orthorhombic tin lead oxide (SnPbO3) [Amm2]
functional: GLLB-SC
electron effective mass m*: 0.33 m0

orthorhombic rubidium lanthanum copper oxide (RbLaCuO3) [Imm2]
functional: PW91
softest optical mode frequency at q = 0 (negative if unstable): -105.5 cm-1

monoclinic ordered AlP0.5As0.5 [Cm], uniaxial [100] strain of +1%
functional: GGA-PBEsol
strain-induced change in total energy: 0.861 meV per atom
applied uniaxial stress (σ > 0 for tension): 1.294 GPa

trigonal intermetallic WNb2 [P-3m1]
functional: DFT-LDA
remark: doubtful
avg. Fermi velocity vF: 4.837 10⁵ m/s

monoclinic zirconium niobium molybdenum nitride (ZrNb2MoN4) [P2/m], uniaxial [010] strain of -0.8%
functional: GGA-PBEsol
cell volume per atom: 10.7 Å^3/atom

rhombohedral indium gallium aluminum arsenide (In3Ga2Al2As7) [R3m], (0001) biaxial strain, ε = +1%
functional: r²SCAN
calculated direct band gap: 0.470 eV

tetragonal intermetallic AgCuAl2 [P4mm]
functional: DFT-LDA
remark: doubtful
avg. Fermi velocity vF: 8.903 10⁵ m/s

rhombohedral HfSi5C6 [R3]
functional: GGA-PBE
electron effective mass m*: 0.46 m0